First-principles data

At the DFT-r2SCAN level, Ni4Cu2GeSi (P4/mmm, #123) shows a net magnetization of 0.00 Bohr magnetons per atom.